Calculated properties

Formula  Symmetry  Method  Calculated smallest vertical gap relative to the band gap E_g, both from DD-RSH-CAM [eV]
orthorhombic barium indium gallium oxide Ba2InGaO5  #74  DD-RSH-CAM with spin-orbit coupling  0.00
tetragonal silver zinc aluminum selenide AgZn2AlSe4  #121  DD-RSH-CAM with spin-orbit coupling  0.00
monoclinic Ba3Si2As4  #15  DD-RSH-CAM with spin-orbit coupling  0.06
InAlSeS2  Cmc21  DD-RSH-CAM with spin-orbit coupling  0.12
orthorhombic zinc beryllium sulfide ZnBe2S3  #43  DD-RSH-CAM with spin-orbit coupling  0.00
trigonal ordered CdTe0.75S0.25  #156  DD-RSH-CAM with spin-orbit coupling  0.00
tetragonal rubidium tetrafluoroaluminate  #127  DD-RSH-CAM with spin-orbit coupling  0.18
δ-tripotassium hexafluoroaluminate  -  DD-RSH-CAM  0.00